Calculated properties

phonons alone in PBEsol, at 300 K predicts that LiCaAuPb (space group F4̄3m) has a 300 K mean free path of conduction electrons of 12.6 nm.
r2SCAN, of the electrons alone, at long wavelengths predicts that Li₂BeF₄ (FLiBe) (space group Pnma) has a birefringence Δn of 0.009 and a refractive index n of 1.386. As measured, Li2BeF4 (rhombohedral, R-3) has a size of the birefringence of 0.006 and a refractive index of 1.3.
r2SCAN+rVV10 predicts that Ba₃WO₃N₂ (space group Cc) has a volume per atom of 18.3 Å³ per atom.
r2SCAN predicts that Ca₄Bi₃Sb (space group Pm3̄m) has a spectral width of the transparent region above the lowest plasmon frequency of 0.00 eV, a spectral width of the hyperbolic region of 0.00 eV and a lowest principal plasma energy of 3.64 eV.
the learned potential PET-MAD, at its own relaxed structure and not DFT's gives Zr₂Pd₂Bi (space group P4/mbm) a MLIP-optimized volume of 20.00 Å³ per atom, a ΔEf (MLIP-only relaxation) of -0.605 eV atom⁻¹ and an energy above hull after MLIP-only relaxation of 70 meV/atom.
PBEsol, for the best-conducting or the mean polarisation gives Li2CaPd2 (space group I4/mmm) (wavelength: 633, thickness: 10) a lowest plasmon energy (best-conducting or mean polarization) of 6.96 eV.
r2SCAN predicts that Li₃BiBr₆ (space group P31m) (remark: without LO-TO splitting) has a highest phonon wavenumber at q = 0 (without LO–TO splitting) of 336 cm-1.
rev-vdW-DF2 gives Sr3Bi4I2 (space group I4/mmm) a theoretical Eg of 0.00 eV.
r2SCAN predicts that alpha-Pb3V2O8 (space group C2) has a ρ of 7.11 g/cm³ and a cohesive energy of 5.19 eV atom⁻¹.
r2SCAN gives CsNb₂HO₅ (space group Pna2₁) a ΔHf of -2.44 eV atom⁻¹.
PBEsol gives LuIn₂ (space group Cmmm) a resistivity of a square wire of width 8 nm at 300 K of 28.1 micro-ohm cm.
HSE06 gives Sn₂OS (space group P4/nmm) a theoretical Eg of 1.52 eV.
r2SCAN+rVV10 predicts that Cs₂KRhF₆ (space group Fm3̄m) has a ΔHf of -2.71 eV atom⁻¹.
r2SCAN predicts that MgPt5P (space group P4/mmm) has a Drude plasma frequency calculated with r2SCAN of 4.45 eV, a r2SCAN resistivity of a square wire of width 8 nm at 300 K of 31.0 micro-ohm cm, a r2SCAN electron-phonon resistivity at 77 K in the Ziman approximation of 2.67 micro-ohm cm, a phonon-limited (1/ρ)(dρ/dT) at T = 300 K of 0.36 % per K, a Drude relaxation time at 300 K (r2SCAN) of 16.7 fs and a ratio of the largest to the smallest principal resistivity calculated with r2SCAN of 1.02.
isotropic Eliashberg theory in PBEsol predicts that KCu₂As₂ (space group I4/mmm) has a superconducting critical temperature Tc from the isotropic Eliashberg equations of 0.0 K.
r2SCAN predicts that kyawthuite (bismuth antimonate) has a hole effective mass in the heaviest direction of 9.98 m₀, a splitting between the top two valence bands at the VBM of 0.26 eV, a closest approach in energy of the next band to the lowest conduction band in the vicinity of the CBM of 0.74 eV, a smallest separation ΔE_min to the next band for near-edge hole states of 0.10 eV, a mean effective mass m* of the heavier charge carrier of 2.52 m₀ and a ⟨m*⟩(heavier carrier)/⟨m*⟩(lighter carrier) of 3.34.